{"compound": "In1 S8 Zr4", "space_group": "R-3m, #166", "method": "r2SCAN+rVV10", "plasma frequency ωp [eV]": 1.97, "rms electron group velocity at EF [×10⁵ m/s]": 3.54, "figure of merit ρ0λ [×10⁻¹⁶ Ω m²]": 46.5, "lowest free-carrier plasma energy [eV]": 0.81, "largest intraband plasma frequency [eV]": 2.35, "product of bulk resistivity and mean free path (ρ0λ) along the optimal axis [×10⁻¹⁶ Ω m²]": 33.3}
{"compound": "La6 O12 Sb4 Te3", "space_group": "Fd-3m, #227", "method": "r2SCAN shifted to the HSE06 gap", "long-wavelength refractive index": 2.60, "ε∞": 6.78, "refractive index at a wavelength of 589 nm": 2.87, "direct absorption edge (α = 1 μm⁻¹) [eV]": 1.62, "calculated E_onset − Eg [eV]": 0.50, "direct absorption edge (α = 10 μm⁻¹) [eV]": 2.55}
{"compound": "Au3 Ga4 Pt1 Sr2", "space_group": "P-4m2, #115", "method": "DFT-r2SCAN", "imaginary part of the interband dielectric function at 0.5 eV": 62, "imaginary part of the interband dielectric function at 0.75 eV": 61, "imaginary part of the interband dielectric function at 1 eV": 46, "imaginary part of the interband dielectric function at 1.25 eV": 29, "imaginary part of the interband dielectric function at 1.5 eV": 22, "imaginary part of the interband dielectric function at 2 eV": 16}
{"compound": "Sr2FeCrO6", "space_group": "P1", "method": "r2SCAN+U", "average electron effective mass [m_0]": 2.70}
{"compound": "Cu2 Ru1 Y3", "space_group": "P4/mmm, #123", "method": "DFT-r2SCAN", "reflection dip wavelength λ_dip [nm]": 400, "reflectance at the dip [%]": 31}
{"compound": "In2 Ir1 Y5", "space_group": "Pnma, #62", "system": "Mössbauer signal from 193Ir nuclei", "method": "DFT-r2SCAN", "Ir isomer shift relative to Ir metal [mm/s]": 2.76}
{"compound": "Cu1 Hf1 Mg14", "space_group": "Amm2, #38", "method": "DFT-r2SCAN", "number of interstitial electrons per formula unit": 1.28}
{"compound": "TiSnO4", "space_group": "I-4m2", "method": "r2SCAN+SOC", "VB spin splitting [meV]": 3, "SOC-induced conduction-band spin splitting [meV]": 0.00}